Computed values

Crystal, System, Method, Remark, d(C–Mg) of the new bond in the product [Å]
MgF2(110) surface, "ligand transfer F* + AlCl(CH3)2 → CH3* + AlFCl(CH3), which hands CH3 to a top Mg atom (originally bonded to 5 F), cell area 1.58 nm²", r2SCAN+rVV10, the product has a lower form, 2.25